## amorphous InGaZnO4 of low density (4.75 g/cm³), O atom (of a hydroxyl; neighbours Ga at 1.88 Å (which has 3 O), In at 2.21 Å (6 O); H at 0.964 Å; 0.96 Å from the defect) at an O vacancy holding two H (charge +2; as one H on metal and a hydroxyl; the missing O was bonded to 1 In, 1 Ga and 1 Zn; nearest metals Ga at 1.8 Å, In at 2.1 Å, Zn at 2.6 Å, Ga at 3.1 Å and Zn at 3.8 Å)
LAK on r²SCAN geometries results
remark: such values missed their lab check; a learned potential made the glass; the sign means little, as η is near 1
quadrupole coupling C_Q of ¹⁷O: -7.31 MHz
field-gradient asymmetry η: 0.97